DFT results

KLiHfO$_{3}$ (Cmcm, #63) by r²SCAN => electron mass (along c) 0.47 m_e, electron mass (along a) 0.76 m_e